DFT results

crystal  system  theory  result
the first transition state in the aqueous cleavage of the Si-Ge bond of Si(GeH3)(SiH3)(OH)-GeH3 (a cluster model of SiGe) by water  3 further explicit waters, in pure water, direct path with no adduct; at this point: Si-O forms, Si-Ge breaks and 2 H transfers  B3LYP-D4/C-PCM  internuclear distance of the scissile Si–Ge bond to the leaving group 2.880 Å; abs(ν_imag) 150 cm⁻¹; Si-O distance (forming bond) 1.774 Å; attack angle relative to the bond to the leaving group 175 °
intermediate in the aqueous oxidation of the Si-Ge bond of Si(GeH3)2(OH)-GeH3 (a cluster model of SiGe) by peracetic acid with HF  3 further explicit waters, etchant at 1 mol/L, its parts already together, multistep oxidation; at this point: adduct  B3LYP-D4/C-PCM  internuclear distance of the scissile Si–Ge bond to the leaving group 2.429 Å